{"formula": "Ta4FeP", "sg": "P4/mcc", "case": "Nb substituting for Ta, 1 in 16", "xc": "r2SCAN meta-GGA", "lattice constant a [Å]": 6.074, "lattice constant c [Å]": 5.075, "mean distance from the doped site to its 15 nearest neighbours [Å]": 2.992, "change in volume per atom [%]": 0.068}
{"formula": "germanium dioxide (GeO₂)", "sg": "I4̄, No. 82", "case": "Sb_Ge, sublattice concentration 1/12", "xc": "r2SCAN meta-GGA", "lattice constant a [Å]": 8.912, "lattice constant c [Å]": 5.272, "mean distance from the doped site to its 4 nearest neighbours [Å]": 1.968, "change in volume per atom [%]": 1.915}
{"formula": "tin disulfide (SnS₂)", "sg": "I4₁/amd, No. 141", "case": "Ta_Sn, sublattice concentration 1/8", "xc": "DFT (PBEsol)", "lattice constant a [Å]": 7.306, "lattice constant c [Å]": 10.36, "mean distance from the doped site to its 6 nearest neighbours [Å]": 2.462, "change in volume per atom [%]": -0.567}
{"formula": "Mo₅W₄Nb", "sg": "P4/mmm, No. 123", "xc": "r2SCAN meta-GGA", "lattice constant a [Å]": 3.168, "lattice constant c [Å]": 15.89, "density [g/cm³]": 13.62, "mean distance to the nearest neighbour [Å]": 2.737, "shortest distance between two atoms [Å]": 2.727}
{"formula": "calcium diantimonide (CaSb₂)", "sg": "Fddd, No. 70", "xc": "DFT (PBEsol)", "lattice constant a [Å]": 6.262, "lattice constant b [Å]": 6.264, "lattice constant c [Å]": 33.17}
{"formula": "A15 Mo3Si", "sg": "Pm-3n", "case": "Ti substituting for Si, 1 in 8", "xc": "r2SCAN meta-GGA", "lattice constant a [Å]": 4.904, "mean distance from the doped site to its 12 nearest neighbours [Å]": 2.777, "change in volume per atom [%]": 1.145}
{"formula": "Ti₂Si₃C₅", "sg": "Imm2, No. 44", "case": "Ge_C (next to 4 Si), sublattice concentration 1/25", "xc": "r2SCAN meta-GGA", "lattice constant a [Å]": 3.191, "lattice constant b [Å]": 16.29, "lattice constant c [Å]": 4.519, "mean distance from the doped site to its 4 nearest neighbours [Å]": 2.266, "change in volume per atom [%]": 3.081}
{"formula": "hcp Ba", "sg": "P63/mmc", "xc": "r2SCAN meta-GGA", "lattice constant a [Å]": 4.515, "lattice constant c [Å]": 7.488}